{"compound": "BaSr4", "space_group": "R-3m", "method": "PET-MAD-S 1.6 (machine-learned potential)", "cell volume per atom [Å^3/atom]": 57.5}